formula	system	theory	remark	²H quadrupolar coupling constant (C_Q) [MHz]	η (EFG)
a-InGaZnO4 (cooling rate 270 K/ps)	H atom (neighbours Ga at 1.59 Å (which has 3 O), Zn at 2.13 Å (4 O), In at 2.21 Å (5 O); nearest O at 2.62 and 2.69 Å) at an O vacancy holding one H (charge -1; as H on metal; the missing O was bonded to 2 In, 1 Ga and 1 Zn; nearest metals Ga at 1.8 Å, Zn at 1.9 Å, In at 2.3 Å, In at 3.5 Å and In at 3.6 Å)	LAK on r2SCAN geometries	such values missed their lab check, which had only other elements; a learned potential made the glass; metals trap two of the electrons, and in HSE06 such forms are almost never as stable as charge +1; includes a lasting rearrangement of the glass	0.072	0.23